DFT results

With r2SCAN, we obtain for a neutral native Cu interstitial in hexagonal CaY2Cu6 (P6/mmm, #191) (27 atoms per supercell, pure elements as reference) a defect formation energy of 0.71 eV.

Calculations on a (001)-oriented surface of cubic TiAl12 (Im-3, #204) (7.6 Å slab) with PBEsol yield a γ_surf of 1.12 J/m².

Calculations on a sheet of HfTiSnS6 (R3) (2 layers) with rVV10 (remark: doubtful: the cells may differ in a second way, such as a distortion that only some of them made, so their differences needn't come from the stated change) yield an electron affinity (EA) of 6.10 eV.

Calculations on a (010)-oriented surface of monoclinic Ta2Mo2C3 (C2/m, #12) (6.2 Å slab) with AM05 yield a mean density of states in a window of roughly ±0.2 eV centred on E_F of 0.665 states/eV per atom.

Calculations on a neutral Sb vacancy (3-fold site) in a sheet of ScBiSb2Se6 (20-atom cell, from the pure elements) with r2SCAN yield a defect formation energy of 2.45 eV.

With r2SCAN, we obtain for In substituting for Zn (next to 3 Se and 1 Te) in triclinic Cd3Zn2Se3Te2 (P1, #1) (site fraction 1/6) a cell parameter a of 4.407 Å, a cell length b of 6.118 Å, a lattice constant c of 11.50 Å, an average distance from the dopant site to its 4 nearest neighbors of 2.809 Å and a change in cell volume per atom of 2.524 %.

With EAM (force field), we obtain for orthorhombic Ti5Co6Cu (Immm, #71) (remark: doubtful: it relaxed to a cell whose proportions differ from the given one's by over 8%) a G_VRH of 41.62 GPa, a Hill-averaged Young's modulus of 113.7 GPa, a Poisson's ratio (Hill) of 0.366, a speed of sound (longitudinal, polycrystalline) of 5.454 km s⁻¹, a speed of sound (shear waves, polycrystal) of 2.510 km s⁻¹ and a Debye temperature from elastic constants of 351.4 K.

Calculations on monoclinic ordered Sn0.8Ge0.2Se2 (C2/m, #12) with r²SCAN+D3(BJ)-ATM yield a formation enthalpy of -0.37 eV/atom.

Calculations on a neutral Al vacancy (next to 8 Co) in tetragonal Co2PtNi2Al5 (P4mm, #99) (40-atom simulation cell) with HISS yield a mean density of states in a window of roughly ±0.4 eV centred on E_F of 0.204 states/eV per atom.

With HSE03, we obtain for Cr substituting for V (6-fold site) in HfNbV2O8 (Cm) (1 in 6) a total magnetic moment per cell of 10 μ_B and a maximum spin magnetic moment on a single atom of 2.536 μ_B.

With HSE03, we obtain for a (100)-oriented surface of tetragonal K3InBr4 (I4/mmm, #139) (16.3 Å slab) an electron affinity (EA) of 1.80 eV.

With MS-B86bl, we obtain for a neutral interstitial B atom in tetragonal YbNi2Ge2 (I4/mmm, #139) (25 atoms per supercell, pure elements as reference) (remark: doubtful: it includes the strain energy of another functional's geometry) a defect formation energy of 1.58 eV.

With r²SCAN+rVV10, we obtain for tetragonal LaYMn4Si4 (P4/mmm, #123) a mean density of states in a window of roughly ±0.4 eV centred on E_F of 0.569 states/eV per atom, a spin polarisation near the Fermi level of -30.15 % and a maximum spin magnetic moment on a single atom of 2.393 μ_B.

With HSE06+D3(BJ), we obtain for Nb substituting for Zr in trigonal Hf2ZrS2Se4 (P-3m1, #164) (site fraction 1/4) a theoretical largest eigenvalue gap in the neighborhood of the Fermi level of 0.282 eV and a theoretical ε(lowest unoccupied) − ε(highest occupied) of 0.000 eV.

Calculations on a (100)-oriented surface of tetragonal Cu2AlBSe4 (I-4, #82) (10.8 Å slab) with PBEsol yield a γ_surf of 0.88 J/m².

Calculations on trigonal GaAl5As5Sb (P3m1, #156) with r2SCAN yield a cell parameter a of 4.073 Å and a lattice constant c of 19.95 Å.

With PBEsol, we obtain for a (110)-oriented surface of orthorhombic Ag7Al3 (Pmm2, #25) (7.1 Å slab) (remark: doubtful) a mean density of states in a window of roughly ±0.2 eV centred on E_F of 0.428 states/eV per atom.

Calculations on a (100) slab of AuIn8Bi2 (ca. 8 Å thick, in the ordered crystal's own setting, outermost In sites occupied by Sn) with PBEsol yield a ⟨d_NN⟩ of 2.977 Å, a z_max − z_min of the atomic positions of 7.134 Å and a shortest interatomic distance between a substituted site and the remainder of the film of 3.107 Å.

With mBEEF, we obtain for the (110) surface of Pb2CdSSe2 (I4mm) (11.9 Å film) a valence band maximum below the vacuum level of 4.76 eV.

With vdW-DF-C09, we obtain for neutral Pd on the Y site in monoclinic Y2Pd2Ga3 (C2/m, #12) (28-atom simulation cell) a mean density of states in a window of roughly ±0.4 eV centred on E_F of 0.528 states/eV per atom.

With LDA, we obtain for a neutral Zr vacancy in hexagonal Zr2Cr3Si (P63/mmc, #194) (36-atom simulation cell) a mean density of states in a window of roughly ±0.4 eV centred on E_F of 0.931 states/eV per atom.

With r²SCAN+rVV10, we obtain for Zn substituting for Pb (site 2 of 2) in orthorhombic red lead (Pb3O4) (Pbam, #55) (site fraction 1/12) a substitution energy of 0.27 eV.

With HSE06, we obtain for tetragonal Ga4As2PBi (P-42m, #111) a formation enthalpy of -0.30 eV/atom.

Calculations on a neutral Se vacancy (site 2 of 3) in monoclinic ordered GaSe0.75S0.25 (C2/m, #12) (32 atoms per supercell, pure elements as reference) with r²SCAN+D3(BJ) yield a defect formation energy of 3.32 eV.

Calculations on rhombohedral PtNi2Si4 (R-3m, #166) with LDA (remark: doubtful: it includes the strain energy of another functional's geometry) yield a formation enthalpy of -0.54 eV/atom.

With LDA, we obtain for SnGeSTe (Pm) a formation enthalpy of -0.24 eV/atom.

Calculations on triclinic CrGe2F6 (P-1, #2) with r²SCAN+rVV10 yield a cell parameter a of 4.873 Å, a cell length b of 4.930 Å and a lattice constant c of 6.212 Å.

Calculations on rhombohedral Li2MgCoF6 (R3, #146) with r2SCAN yield a maximum spin magnetic moment on a single atom of 2.691 μ_B.

With LDA, we obtain for the (001) surface of PdNi2Sn4 (C2/m) (15.2 Å film) a theoretical E_g of 0.00 eV.

With vdW-DF2, we obtain for TaWV2S8 (Pmm2) a mean density of states in a window of roughly ±0.4 eV centred on E_F of 0.460 states/eV per atom, a spin polarisation near the Fermi level of -9.39 % and a maximum spin magnetic moment on a single atom of 1.140 μ_B.

With r2SCAN, we obtain for a (11-20) slab of ordered YAs0.5Sb0.5 (ca. 8 Å thick, in the ordered crystal's own setting, outermost Y sites occupied by Lu) a valence band maximum below the vacuum level of 4.32 eV.

Calculations on a neutral Zn vacancy in rhombohedral Fr4ZnP2 (R-3m, #166) (28-atom simulation cell) with HSE06 yield a total magnetic moment per cell of 2 μ_B.